Simulation summary

monoclinic Ag4Ge2S4TeSe (space group Cm) by DFT (r2SCAN) => volume 24.3 Å³/atom
cubic Hf4B3C (space group Pm-3m) by DFT (r2SCAN) => volume 13.6 Å³/atom
tetragonal GaAl7Cd6Pt2Sr4 (space group I-42m) by hybrid DFT (HSE06) => volume 23.1 Å³/atom
cubic strontium ferrate(IV) by DFT (PBEsol) => volume 10.8 Å³/atom
SnGe2SiS8 (space group P2) by MS1 => volume 25.3 Å³/atom
triclinic Hg5Zn3Se4Te4 (space group P1) by Stillinger-Weber (force field) => volume 28.7 Å³/atom
CoFCl (space group P21/m) by rVV10 => volume 17.2 Å³/atom
rhombohedral SnY2C (space group R-3m) by DFT (PBEsol) => volume 21.8 Å³/atom
monoclinic Sn6Si5C (space group Cm) by DFT (PBEsol) => volume 24.7 Å³/atom
hexagonal Rb3OI (space group P63/mmc) by DFT (r2SCAN) => volume 36.7 Å³/atom
monoclinic Sr4SeSI4 (space group C2/m) by PET-OMAD-S+D3(BJ) (machine-learned potential) => volume 34.4 Å³/atom
triclinic ordered LaSe0.75S1.25 (space group P1) by MACE-MPA-0 (machine-learned potential) => volume 24.3 Å³/atom